First-principles data

Sc2NiBi (space group Amm2); hybrid DFT (HSE06); frequency of the lowest Γ-point optical mode (negative values denote imaginary frequencies): 80.07 1/cm
AgAl (space group Pmma); PBEsol+D3(BJ); mean density of states in a window of roughly ±0.2 eV centred on EF: 0.194 states/eV per atom; average Fermi velocity: 9.104 10⁵ m/s
Hf3Ti3Mo2WCu3 (space group Imm2); SOGGA; mean density of states in a window of roughly ±0.4 eV centred on EF: 0.732 states/eV per atom; enthalpy of mixing ΔH_mix from the F-43m end members HfTiMoCu and HfTiWCu: -0.997 meV per atom
CdTe, sheared by +3.38% between the [001] and [110] axes; PBEsol+D3(BJ); ΔE vs. the undeformed cell: 2.354 meV per atom; σ_shear: 0.683 GPa
InAl3Sb2P2 (space group P3m1), under uniaxial strain of +1% in the [1-100] direction; PET-MAD-S 1.6 (machine-learned potential); volume: 26.3 Å³ per atom
BaHfP2 (space group R-3m); SevenNet-0 (machine-learned potential); volume: 25.4 Å³ per atom
Pd2CuAs (space group Fm-3m); HISS+SOC; mean density of states in a window of roughly ±0.2 eV centred on EF: 0.279 states/eV per atom; average Fermi velocity: 9.412 10⁵ m/s
CaHe2ZrF6 (space group Fm-3m); DFT-PBEsol (remark: without LO-TO splitting); highest-frequency Γ mode without LO–TO splitting: 618 1/cm